Calculated properties

At the r2SCAN+rVV10 level, one Cs atom on free-standing monolayer 1T-HfSe2 with one Se vacancy in the upper face (where it lands from above) shows a net Bader charge of Cs of 0.87 e, a Hirshfeld moment on Cs of 0.01 μB, a total magnetic moment of 1 μB, a nearest-neighbor Cs–Se distance of 3.98 Å and a nearest-neighbor Cs–Hf distance of 4.31 Å.